DFT results

hexagonal AlPd6Sn2 (P-62m) / SG4 (remark: doubtful: it includes the strain energy of another functional's geometry) / enthalpy of formation: -0.66 eV/atom
trigonal Fe5Si (P-3m1), (10-10) surface plane, film 13.6 angstroms in thickness / r2SCAN / average DOS within approximately ±0.2 eV of the Fermi level: 0.634 states/eV per atom / spin polarization near the Fermi level: -34.61 % / maximum site-projected spin moment: 2.847 μ_B
tetragonal AgAl3As2Se2 (P-4m2), Sn_As, 1/8 substitution / PBEsol / computed largest energy gap near the Fermi level: 0.362 eV / computed occupied-unoccupied gap: 0.000 eV
trigonal MgSe4Te2Zn5 (P31m), (10-10) surface plane, film 6.2 angstroms in thickness / r2SCAN / surface energy γ: 0.33 J m⁻²
Ag5Cu3 (Pmm2), Au substituting for Cu (site 2 of 2), 1 in 12 / PBEsol / energy of substitution: -0.19 eV
rhombohedral Al2Ga3P2Sb3 (R3m), (11-20) surface plane, film 4.1 angstroms in thickness / r2SCAN / surface energy γ: 0.48 J m⁻²
orthorhombic C4FeMn3 (Pmm2) / LDA / average DOS within approximately ±0.4 eV of the Fermi level: 0.876 states/eV per atom / spin polarization near the Fermi level: -20.16 % / maximum site-projected spin moment: 1.125 μ_B
tetragonal Ba2CrFO3 (P4/nmm), neutral Va_Ba (next to 5 F and 4 O), supercell of 28 atoms / r2SCAN (remark: doubtful) / computed largest energy gap near the Fermi level: 0.691 eV
CsKNaUCl6 (F-43m) / r2SCAN / cell volume per atom: 32.1 Å³ per atom
Ag5Al7 (Pm), neutral Ag vacancy (site 2 of 5), 24-atom cell, Al-rich / LDA (remark: doubtful: it includes the strain energy of another functional's geometry) / ΔEf: 0.72 eV
MnScSi, thin (100)-oriented layer, roughly 8 angstroms thick, using the ordered phase's crystallographic axes, outermost manganese atoms replaced by vanadium / PBEsol / work function Φ: 4.00 eV
Al2S2ClBr (Cm), N substituting for S (site 2 of 2), 1 in 12 / r2SCAN+rVV10 / computed largest energy gap near the Fermi level: 3.173 eV / computed occupied-unoccupied gap: 0.593 eV
monoclinic B3Ca4O10Sm (Cm) / mBEEF / maximum site-projected spin moment: 4.984 μ_B
rhombohedral CoCuPt2 (R3m), (11-20) surface plane, film 4.0 angstroms in thickness / r2SCAN / total magnetic moment per atom: 0.80 μB/atom
HfZrS2Te2, neutral Hf vacancy in a sheet, 36-atom cell / r2SCAN / vertical height h between the lowest and highest atoms: 3.916 Å / avg. 1NN radial relaxation around the defect (+ outward, − inward): 0.178 Å / maximum atomic displacement in the host lattice: 0.483 Å
trigonal MoS3SeTa (P3m1) / r2SCAN+D3(BJ)-ATM+SOC / average DOS within approximately ±0.4 eV of the Fermi level: 0.329 states/eV per atom
layered LiMoO2 (R-3m), (10-10) surface plane, film 5.6 angstroms in thickness / r2SCAN / mean nearest-neighbour distance: 1.922 Å / film thickness (nucleus to nucleus): 5.044 Å / shortest interatomic distance: 1.785 Å
monoclinic Fe3Li4NbO12 (P2), neutral Li_Fe (site 3 of 3), supercell of 40 atoms / r2SCAN+rVV10 (remark: not the ground state) / net spin magnetization integrated over the cell: 15 μ_B / maximum site-projected spin moment: 2.386 μ_B
tetragonal CuIn5 (I4/mcm), (100) surface plane, film 3.5 angstroms in thickness / HSE06 (remark: doubtful: it includes the strain energy of another functional's geometry) / surface energy γ: 0.55 J m⁻²
orthorhombic AsIn3P2 (Pmn2_1) / HSE06 / enthalpy of formation: -0.34 eV/atom
hexagonal GeNiZr (P6_3mc), (10-10) surface plane, film 7.1 angstroms in thickness / HSE06 (remark: doubtful: it includes the strain energy of another functional's geometry) / surface energy γ: 2.37 J m⁻²
monoclinic I4In2Sr (C2/m), (110) surface plane, film 13.3 angstroms in thickness / rev-vdW-DF2 / electron affinity (EA): 2.94 eV
Fe2Co3Pd2 (C2/m) / r2SCAN (remark: doubtful: it includes the strain energy of another functional's geometry) / enthalpy of formation: 0.03 eV/atom
Cd3SSe2 (P31m), As substituting for Se (site 2 of 2), 1 in 12 / RS-DDH (remark: doubtful) / net spin magnetization integrated over the cell: 1 μ_B / maximum site-projected spin moment: 0.178 μ_B